First-principles data

Co1 Ni2 Ru1 in #166; PBEsol; volume: 11.3 Å³ per atom
Ba4 O9 Ta2 in #176, Ir$_{Ta}$ center, sublattice concentration 1/4; optB88-vdW; total spin magnetic moment of the cell: 2 μ_B; largest atomic spin magnetic moment: 1.026 μ_B
Ga1 Ti3 in #223, neutral H$_{i}$ center, periodic cell with 32 atoms; r²SCAN; largest host-atom relaxation distance: 0.063 Å
CmCl$_{3}$ in #176; DD-r²SCANH; computed E$_{g}$: 6.30 eV
Ge1 I2 La2 in #166, two-dimensional structure, number of layers: 1; r²SCAN+D3(BJ); cleavage energy E$_{cl}$: 0.21 J/m²
TiCo2Se3 in P21/m, neutral Li interstitial, 24-atom cell; r²SCAN+rVV10; largest host-atom relaxation distance: 0.124 Å
Fe1 La2 Li1 O6 in #148, Pt$_{Li}$ center, sublattice concentration 1/4; PBEsol (remark: not the ground state; doubtful: the moment doesn't fit the electron count, so bands are partly filled on this k-mesh); computed widest gap in the density of states around E$_{F}$: 0.314 eV; computed energy gap between occupied and unoccupied states: 0.000 eV
Ag4 Ca1 P2 in #65, neutral V$_{Ag}$ center (12-fold site), periodic cell with 35 atoms; PBEsol; near-Fermi-level density of states (DOS, window half-width ≈ 0.4 eV): 0.251 states/eV per atom
Ca2 Pd6 Sb1 (001) surface in #12, t$_{film}$ = 12.1 Å; r²SCAN; vacuum work function: 4.47 eV
Ti3MoC3 in Cmcm, (001) surface, 4.3 Å film; r²SCAN+SOC (remark: doubtful); near-Fermi-level density of states (DOS, window half-width ≈ 0.2 eV): 0.168 states/eV per atom
reidite (ZrSiO4) in I41/a, Ru substituting for Zr, 1 in 4; r²SCAN; a-axis length: 4.719 Å; c-axis length: 10.58 Å; average of the 8 shortest interatomic distances from the doping site: 2.225 Å; per-atom volume change ΔV/V$_{0}$: -0.442 %
Cd5STe4 in Cm, neutral H interstitial, 30-atom cell, from the pure elements; r²SCAN (remark: doubtful); energy of formation: 1.88 eV
Co1 Ta2 in #140; MACE-MPA-0 (machine-learned potential); formation enthalpy: -0.26 eV/atom
Co4 Ni1 Pt1 (110) surface in #25, t$_{film}$ = 6.2 Å; r²SCAN; vacuum work function: 4.98 eV
Ba1 Mg6 Sn2 in #123, Al$_{Mg}$ center (14-fold site), sublattice concentration 1/24; rev-vdW-DF2 (remark: doubtful: it includes the strain energy of another functional's geometry); energy of substitution: 0.29 eV
ZnAl2O4 in Cmcm; SevenNet-0+D3(BJ) (machine-learned potential); Debye temperature Θ$_{D}$ from the average sound velocity: 599.7 K